Calculated properties

With LAK + defect scattering theory, we obtain for the yttrium self-interstitial in Al$_3$Y in P6$_3$/mmc, hexagonal (remark: not checked against measurements; a host atom left its site as it relaxed) a Δρ$_0$,avg/c in the dilute limit of 43.9 μΩ cm per at.%. With PBEsol + defect scattering theory, we obtain for chlorine at an interstitial site in Al$_3$Ni$_5$ in Cmmm, orthorhombic (a < b setting) (remark: not checked against measurements; a host atom left its site as it relaxed) a Δρ$_0$,avg/c in the dilute limit of 35.3 μΩ cm per at.%. Calculations on F substituting for Al in an off-center position in nickel monoaluminide (NiAl) in Pm-3m, cubic with PBEsol + defect scattering theory (remark: not checked against measurements) yield a dρ_0/dc (c → 0) of 10.7 μΩ cm per at.%. With RPBE + defect scattering theory, we obtain for magnesium at the nickel position in nickel monosilicide (NiSi) in Pnma, orthorhombic (remark: not checked against measurements) a Δρ$_0$,avg/c in the dilute limit of 13.7 μΩ cm per at.%.